Calculated properties

Task: estimate the r2SCAN meta-GGA result for a Ga atom (bonded to 4 O; to 5 O without the defect; 3.12 Å from the defect) at an O vacancy (charge +2; the missing O was bonded to 1 In, 1 Ga and 1 Zn; nearest metals Zn at 2.1 Å, In at 2.5 Å, Ga at 3.0 Å, Ga at 3.1 Å and Ga at 3.5 Å) in InGaZnO4 (amorphous, quench rate = 270 K/ps) (remark: not checked against measurements; a learned potential made the glass; without the cell's charged background, about 0.2 eV higher per unit of positive charge; with the core hole its sign may differ).
Answer: initial-state Ga 1s binding-energy shift (relative to its element's mean in the defect-free film) 0.21 eV and initial-state Ga 1s binding-energy shift (relative to the same atom without the defect) 0.78 eV